Simulation summary

| crystal | symmetry | theory | shear modulus G [GPa] | elastic modulus (E) [GPa] |
|---|---|---|---|---|
| Pt₂Al₃ | P-3m1 | r²SCAN | 85 | 219 |
| Na₂LiBe₂F₇ | P-42₁m | r²SCAN+rVV10 | 18 | 48 |